First-principles data

According to r2SCAN, a Ga atom (bonded to 4 O; 3.74 Å from the defect) at an O vacancy holding two H (charge 0; as two H on metals; the missing O was bonded to 3 Ga; nearest metals Ga at 1.9 Å, Ga at 2.1 Å, Ga at 2.6 Å, Ga at 3.0 Å and Ga at 3.4 Å) in amorphous Ga-Zn mixed oxide with a molar Ga-to-Zn ratio of 5:1 (remark: such values missed their lab check; a learned potential made the glass) has a C_Q(⁷¹Ga) of -22.9 MHz and an electric field gradient asymmetry parameter of 0.67.
According to LAK on r2SCAN geometries, a Ga atom (bonded to 4 O at 1.82 to 1.88 Å) (the highest in coupling of 3 such) in amorphous Ga-Zn mixed oxide with a molar Ga-to-Zn ratio of 1:1 (non-defective cell, melt-quench realization 5) (remark: such values missed their lab check; a learned potential made the glass) has a C_Q(⁷¹Ga) of 9.3 MHz.
According to r2SCAN, a Ga atom (bonded to 5 O; to 4 O without the defect; 2.49 Å from the defect) at interstitial H (charge -1; as a hydroxyl; nearest metals Ga at 2.5 Å, Ga at 2.5 Å, Ga at 2.6 Å, Ga at 3.0 Å and Ga at 3.1 Å) in amorphous Ga-Zn mixed oxide with a molar Ga-to-Zn ratio of 2:1 (remark: such values missed their lab check; a learned potential made the glass; metals trap two of the electrons; includes a lasting rearrangement of the glass; the sign means little, as η is near 1) has a C_Q(⁷¹Ga) of 8.9 MHz and an electric field gradient asymmetry parameter of 0.95.
According to LAK on r2SCAN geometries, a Ga atom (bonded to 4 O; 3.42 Å from the defect) at an O vacancy (charge +2; the missing O was bonded to 1 In, 1 Ga and 2 Zn; nearest metals Ga at 2.2 Å, Zn at 2.2 Å, Zn at 2.3 Å, In at 2.5 Å and Zn at 2.9 Å) in non-crystalline In–Ga–Zn oxide with [In]:[Ga]:[Zn] = 1:3:6 (remark: such values missed their lab check; a learned potential made the glass) has a C_Q(⁷¹Ga) of 10.3 MHz.
According to HSE06 on r2SCAN geometries, a Ga atom (with a share of the trapped electrons; neighbours O at 1.89, 1.90 and 1.90 Å; nearest metal In at 2.70 Å; 1.47 Å from the defect) at an O vacancy (charge 0; the missing O was bonded to 1 In and 2 Ga; nearest metals Ga at 1.5 Å, In at 1.5 Å, Ga at 2.5 Å, Ga at 3.3 Å and In at 3.4 Å) in amorphous In-Ga mixed oxide with a molar In-to-Ga ratio of 1:2 (remark: such values missed their lab check; a learned potential made the glass) has a C_Q(⁷¹Ga) of -16.0 MHz and an electric field gradient asymmetry parameter of 0.57.
At the LAK on r2SCAN geometries level, a Ga atom (bonded to 4 O at 1.83 to 1.87 Å) (the higher in coupling of 2 such) in non-crystalline In–Ga–Zn oxide with [In]:[Ga]:[Zn] = 2:1:3 (non-defective cell, melt-quench realization 4) (remark: such values missed their lab check; a learned potential made the glass) shows a C_Q(⁷¹Ga) of 14.5 MHz.
According to r2SCAN, a Ga atom (bonded to 4 O; to 5 O without the defect; 2.84 Å from the defect) at interstitial H (charge +1; as a hydroxyl; nearest metals Ga at 2.3 Å, Ga at 2.6 Å, In at 2.7 Å, Ga at 2.8 Å and In at 3.0 Å) in non-crystalline In–Ga–Zn oxide with [In]:[Ga]:[Zn] = 1:2:1 (remark: such values missed their lab check; a learned potential made the glass) has a C_Q(⁷¹Ga) of 14.7 MHz and an electric field gradient asymmetry parameter of 0.22.
According to HSE06 on r2SCAN geometries, a Ga atom (neighbours O at 1.86, 1.88, 2.00 and 2.01 Å; H at 1.90 Å; nearest metal In at 3.17 Å; 1.9 Å from the defect) at an O vacancy holding one H (charge +1; as H on metal; the missing O was bonded to 2 In and 1 Ga; nearest metals Ga at 2.0 Å, In at 2.1 Å, In at 2.2 Å, In at 3.4 Å and In at 3.6 Å) in amorphous In-Ga oxide (In:Ga = 2:1) (remark: such values missed their lab check; a learned potential made the glass; includes a lasting rearrangement of the glass; the sign means little, as η is near 1) has a C_Q(⁷¹Ga) of 11.5 MHz and an electric field gradient asymmetry parameter of 0.94.